Calculated properties

YAg3P2S8 (C2/c), at 300 K | DFT (r2SCAN) | lattice thermal conductivity 0.58 W/(m K) | isotopically pure lattice thermal conductivity 0.58 W/(m K) | lattice thermal conductivity in 100 nm grains 0.50 W/(m K) | lattice thermal diffusivity 0.36 mm²/s | isochoric heat capacity 1.64 MJ/(m³ K) | heat capacity weighted anharmonic linewidth percent of frequency 7.4
AsTeSe (C2/m), hole transport | r²SCAN with spin–orbit coupling (remark: The undoped crystal's own electrons and holes change the coefficient by 10 μV/K or more up to 10¹⁹ per cm³ at 600 K and up to 10¹⁹ at 900 K, and the second set's often at heavier doping and lower temperature too. Those values hang on the gap, and on giving electrons and holes the same relaxation time. r2SCAN usually makes a gap too narrow. HSE06 gives these bands a gap of 0.43 eV) | highest power factor over relaxation time (300 K) 18 ×10¹⁰ W/(m K² s) | highest power factor over relaxation time (600 K) 45 ×10¹⁰ W/(m K² s) | highest power factor over relaxation time (900 K) 68 ×10¹⁰ W/(m K² s)
Bi12VO20 (I23) | r²SCAN+U (remark: without LO-TO splitting) | top optical phonon 757 cm-1
Mg2GaSbN4 (Pmn21) | DFT (r2SCAN) | static permittivity 9.1